Calculated properties

## hafnium adatom on rhodium (110)
DFT-PBEsol results
remark: the adatom is metastable, as it's lower once it enters or rearranges the surface
distance to the closest Rh atom at the energetically most favorable site: 2.51 Å
height above the topmost atom of the clean surface at the most stable adsorption site: 1.27 Å
Bader charge at the lowest-energy site: 1.31 e
Hirshfeld spin moment (absolute value) of the adsorbed atom at its global-minimum adsorption site: 0.00 μ_B